At the r2SCAN+rVV10 level, wurtzite AlN doped with Zn on 18.8% of cation sites and charge-compensated by vacancies on 6.25% of the N sites (stress-free, one quasi-random Al39Zn9N45 cell) shows a volume per cation of 21.62 Å^3, a c/a axial ratio of 1.597 and a mean wurtzite internal parameter u of 0.3875.
According to RPBE//r2SCAN+rVV10, the reaction SiH3(NiPr2) → SiH3* + NiPr2* (SiH3(NiPr2) = (diisopropylamino)silane) on W(110) (clean surface) (1.13 nm² cell) (remark: not checked against measurements) has an energy of the adsorbed products relative to the separated reactants, with surface annealing of -1.00 eV.
According to r²SCAN, tetra-auricupride (CuAu) (remark: not checked against measurements; the lattice has imaginary phonons at 295 K in one or more functionals) has a contribution of open sheets to the total Fermi surface area of 100 %.
At the r²SCAN level, oxygen vacancy near the Al₂O₃/Si(001) interface (4.3 Å into the amorphous Al2O3 from interface 1, the upper (001) face of Si against Al2O3, at a site bonded to 3 Al) (remark: one site in one model; a metastable level in HSE06; includes a wider rearrangement of the stack; an unsure charge correction; the same calculation in HSE06 missed its lab check) shows a Fermi energy relative to the Si VBM at which charge states +1 and 0 are equally stable of 0.70 eV.
At the harmonic transition-state theory on rev-vdW-DF2 level, the reaction CCH2CH2CCCHCHC* → CCH2CH2C* + CCHCHC* on Ir(111) precovered with 5.8 O per nm² (1.03 nm² cell) (remark: this method missed its lab check on clean surfaces' barriers; the barrier may be too high, as the path starts above the reactants' lowest state; the layer rearranges into a higher form than its reference, and a lower one may exist) shows a log10 of the reverse rate constant in s⁻¹ at 300 °C, per site at unit coverages of -0.8.
At the r2SCAN+rVV10 level, perovskite KTaO3 (stress-free, space group Pm-3m, pseudocubic axes a ≤ b ≤ c) shows a lattice parameter along the a axis of 3.982 Å, a lattice constant b of 3.982 Å, a unit-cell edge length c of 3.982 Å and a V/Z of 63.14 Å^3.
According to RPBE//rev-vdW-DF2, the reaction CH3CCHCCH2* → CH2CCHCCH2* + H* on Si-terminated PtSi(011) (axes b < a < c) (remark: not checked against measurements) has a ΔEr (each adsorbed species calculated separately) of 0.81 eV.
According to r²SCAN, H_i in a-In-Ga-Zn-O (In:Ga:Zn = 5:1:3) (charge -1, as a hydroxyl whose O is bonded to Ga at 1.91 Å, Zn at 2.00 Å, Zn at 2.10 Å, with the next O 1.32 Å from H) (remark: a learned potential made the glass; this method's wavenumbers just missed their lab check) has a harmonic O-H stretching frequency of 1496 cm-1, a length of the O–H bond of 1.102 Å and a Bader atomic charge of H of 0.63 e.
At the r²SCAN level, the N₂ interstitial in amorphous In-Ga oxide with a cation ratio of In:Ga = 1:1 (charge 0, as an N2 molecule, with N bonded to no metal, and N bonded to no metal) (remark: a learned potential made the glass) shows a distance between the two bonded nitrogen atoms of 1.095 Å, a highest defect-mode frequency in the harmonic, fixed-host approximation of 2369 cm-1 and a mean Bader atomic charge QB of the specified N atoms of -0.06 e.
At the r2SCAN+rVV10 level, one K atom on free-standing monolayer 1H-WS2 with a vacancy of one W and all its six S neighbours (at the transition state for passing through) shows a normal distance to the central plane of the 2D layer of 0.00 Å, a QTAIM charge of K of 0.68 e, a K magnetic moment (Hirshfeld) of 0.02 Bohr magnetons, a net spin moment of 1 Bohr magnetons, a shortest K-W distance of 3.16 Å and an E_def of the sheet of 0.21 eV.
According to RPBE on rescaled rev-vdW-DF2 geometries, Sn substituting for one Al atom at a depth of 4.1 Å in Al/Co-terminated CoAl(110) (remark: the same calculation in rev-vdW-DF2 missed its lab check on pure metals) has an E_sub (Sn replacing Al, solid α-Sn and solid Al references) of 1.96 eV.
According to r2SCAN+rVV10, a free-standing (110) film of 6 cation layers cut from tetragonal (P42/nmc) Hf0.5Zr0.5O2 (indexed on a 3.6 × 3.6 × 5.2 Å cell, Hf and Zr in alternate planes, with 2 × (O replaced by NH) on each face per 26 Å² cell) (remark: not checked against measurements; it may have no barrier to the lower form; only metastable) has a magnitude of the in-plane cation–anion polar displacement at the film center of 0.073 Å and a magnitude of the out-of-plane cation–anion polar displacement at the film center of 0.000 Å.
At the HSE06 ΔSCF on r2SCAN+rVV10 geometries level, a C atom (in C5H10O2; bonded to 2 O and C, and to C of the surface) of reacted tBuCOOH (turned into C6H13O2 (with CH3 from the slab, on Si)) on amorphous SiO₂ bearing 4.1 silicon-bound CH₃ groups per square nanometer (coverage 0.69 per nm²) (remark: not checked against measurements; one small patch, and a learned potential made the glass; other products may be lower) shows a core-level C 1s binding-energy shift (relative to C bonded to 2 O and C in gaseous tBuCOOH) of -1.93 eV.
According to DD-r2SCAN, Ru_{Ga} in GaAs (net spin 0 μB at charge +1 and 1 μB at charge 0) (remark: such values missed their lab check) has a vertical emission energy for radiative capture of an electron by the defect in charge state +1 of 0.56 eV, a vertical photoionisation energy for electron release from charge state 0 of 0.87 eV, a photon energy of vertical emission on hole capture at charge 0, if radiative of 0.48 eV and a Franck-Condon photoionization energy for hole release from charge +1 of 0.79 eV.
According to r²SCAN, a Ga atom (neighbours O at 1.81, 1.83 and 1.87 Å; nearest metal Ga at 3.12 Å; 1.88 Å from the defect) with the most spin in its sphere at an O vacancy (charge +1; the missing O was bonded to 2 Ga and 1 Zn; nearest metals Ga at 1.9 Å, Zn at 1.9 Å, Ga at 1.9 Å, Ga at 3.1 Å and Ga at 3.3 Å) in non-crystalline In–Ga–Zn oxide with [In]:[Ga]:[Zn] = 1:2:1 (remark: a learned potential made the glass; the structure isn't a minimum in HSE06; this form is never the stable one in HSE06) has a spin-up minus spin-down s-electron count in the atomic PAW sphere of 0.047 electrons, a p-projected spin density integrated over the atomic PAW sphere of 0.069 electrons and a l = 2 spin population in the atom's PAW augmentation sphere of 0.006 electrons.
According to ωB97X-D3(BJ), gaseous CoCp⁻ (quartet, anion of: (cyclopentadienyl)cobalt) (remark: a structure keeps a stray imaginary mode) has a zero-point vibrational energy (ZPVE) of 2.175 eV.
According to r²SCAN, a Zn atom (bonded to 4 O and 1 H; to 4 O without the defect; 1.76 Å from the defect) at an O vacancy holding two H (charge 0; as two H on metals; the missing O was bonded to 2 In and 2 Zn; nearest metals In at 1.9 Å, In at 2.2 Å, Zn at 2.3 Å, Zn at 2.3 Å and Ga at 3.4 Å) in low-density amorphous structure of InGaZnO₄ at 5.24 grams per cubic centimetre (remark: not checked against measurements; a learned potential made the glass; with the core hole its sign may differ) has an initial-state ΔBE(Zn 1s) vs. the Zn mean in the defect-free film of 0.60 eV and a Zn 1s binding energy shift without final-state effects, relative to the same atom in the absence of the defect of 0.45 eV.
At the HSE level, regular Zn–O bond near the interface between amorphous InGaZnO₄ and amorphous SiO₂ on top of it (0.6 Å into the amorphous SiO2 from interface 1, total charge 0, reaction: Zn-O + H2 → Zn-H + H-O) (remark: one path at one site in one model; the bonds that change differ from those named; not checked against measurements) shows an initial-state energy relative to the isolated neutral site and gas-phase H₂ of 0.00 eV, an apparent activation energy relative to the separated neutral site and gas-phase H₂ of 2.44 eV and a final-state energy, EFS, with the bare neutral site and H₂ in the gas phase as the energy zero of 2.07 eV.
According to scalar-relativistic Hartree-Fock, a single gas-phase pair of neutral Cu and Ir atoms (lowest electronic state found, relative to the separate atoms) (remark: not checked against measurements; lacks spin-orbit coupling, which matters here) has a two-body interaction energy at 1.6 Å separation of 11.57 eV, a two-body interaction energy at 1.8 Å separation of 4.616 eV, a two-body interaction energy at 2 Å separation of 1.585 eV and a two-body interaction energy at 2.2 Å separation of 0.305 eV.
According to RPBE//r2SCAN+rVV10, the etch step *MoCl2 + *Cl → MoCl3(g) (the Mo is an adatom, and takes Cl from the terrace) on Mo(110) with 3.6 Cl per nm² on its terrace (1.12 nm² cell) (remark: not checked against measurements; other bonds change too; the open-shell product is less sure) has a reaction energy to the separated products of 4.11 eV, a desorption energy (E_des) of the gas-phase product of 2.87 eV and a desorption energy of the gas-phase product from its most stable adsorbed configuration found of 3.02 eV.
At the r2SCAN-D4//ωB97X-D3(BJ) level, the gas-phase dissociative ionization e⁻ + InMe2(CH2SiMe3) → InMe(CH2SiMe3)⁺ + CH3 + 2 e⁻ (remark: not checked against measurements) shows a thermochemical threshold at 0 K of 8.07 eV.
At the GGA-PBEsol level, the band of the bend of OH bonded to Hf (one mode per cell) at the reacting site before the step O-H* + MoO2Cl2 → O-MoO2Cl* + HCl on HfO₂(1̄11) (monoclinic, hydroxylated, terminal OH 2.3/nm², bridging OH 2.3/nm²) (1.3 nm² cell) (remark: such values missed their lab check in r2SCAN+rVV10) shows a harmonic frequency of 689 cm-1.
At the RPBE ΔSCF on r2SCAN+rVV10 geometries level, a surface Ni atom (bonded to 5 Si, and to Hf of the adsorbate; 0.2 Å below the adsorbate-free surface's top heavy atom) beside intact adsorbed HfCl4 on bare (010) surface of NiSi (space group Pnma, b < a and b < c) (coverage 0.89 per nm²) (remark: its lab check passed, but had no case like this; the thin slab distorts; the surface is metastable, as it has a lower form; its calibration, in a metal, may not carry over) shows a Ni 2p3/2 binding energy (referenced to the Fermi level, calibrated to one measured line) of 853.78 eV.
According to ωB97M-V//ωB97X-D3(BJ), the gas-phase ion-pair formation e⁻ + SnCl(NMe2)2 → Sn(NMe2)2⁺ + Cl⁻ + e⁻ (remark: not checked against measurements) has a thermochemical threshold at 0 K of 5.79 eV.
At the r²SCAN level, the H-S pair (interstitial H and S on Cu's site) in Cu (Fm3̄m, No. 225) (108-site supercell, 3.19 Å apart, sharing 3 host neighbours, H beside 6 Cu) shows an off-centre shift of sulfur relative to its lattice site of 0.15 Å.
According to CCSD(T)//ωB97X-D3(BJ), the gas-phase dissociative electron attachment e⁻ + RhMeCl2 → RhMeCl⁻ + Cl (remark: not checked against measurements; a ground state's spin is unsure) has a thermochemical threshold at 0 K of 0.85 eV.
According to optB88-vdW//rev-vdW-DF2, the reaction AlCpCl2* → AlCpCl* + Cl* on Al-terminated RuAl(100) (remark: this method puts whole depositions too far uphill) has a ΔEr (each adsorbed species calculated separately) of 0.44 eV.
According to rev-vdW-DF2, Ta(N(CH3)2)4(NH2) adsorbed on N-terminated ε-TaN(10-11) (remark: this method missed its lab check; some starts fell apart, so it may be short-lived) has a ΔEf [Ta(s), CH₄(g), NH₃(g), H₂(g) reference] of 2.66 eV.
According to RPBE, Cu at the coincidence boundary between Ru (0001) and hexagonal wurtzite AlN (0001̄) terminated by N (one solute atom per 0.76 nm², matched at 4:3 surface cells, rotated by 30°, AlN strained by 0.5% and 0.5%) (remark: the same calculation in r2SCAN missed its lab check; an idealized interface, with no sites tried inside the AlN) has a ΔW_sep per solute atom (Rice-Wang), solute on the Ru fracture surface, negative for embrittlement of -0.30 eV.
At the r2SCAN ΔSCF level, a Ga atom (neighbours O at 1.83, 1.88 and 1.89 Å; H at 1.71 Å; nearest metal Zn at 2.63 Å; 1.71 Å from the defect) at an O vacancy holding two H (charge +2; as one H on metal and a hydroxyl; the missing O was bonded to 1 In, 1 Ga and 1 Zn; nearest metals Ga at 1.8 Å, Zn at 2.1 Å, In at 2.1 Å, Ga at 3.0 Å and Zn at 3.6 Å) in non-crystalline In–Ga–Zn oxide with [In]:[Ga]:[Zn] = 2:1:1 (remark: not checked against measurements; a learned potential made the glass; includes a lasting rearrangement of the glass; without the cell's charged background, about 0.2 eV higher per unit of positive charge) shows a Ga 2p core-level binding energy shift relative to the Ga average in the defect-free film of 0.42 eV.
At the ωB97M-V//ωB97X-D3(BJ) level, gaseous ZnMeF (name: fluoro(methyl)zinc) shows an energy of the optimised cation relative to the vertically ionised molecule of -0.64 eV.
At the r²SCAN level, (La, Ta) co-doped monoclinic Hf₀.₅Zr₀.₅O₂ (P21/c) with 3.12% La and 3.12% Ta on the cation sites (stress-free, one quasi-random Hf15Zr15LaTaO64 cell) shows an average low-frequency dielectric constant at constant strain of 19.6, a lowest principal low-frequency permittivity at constant strain, electronic plus ionic of 16.1, an ε2^S (static, ε1^S ≤ ε2^S ≤ ε3^S, principal values) of 20.5 and a largest eigenvalue of the static dielectric tensor at fixed strain of 22.4.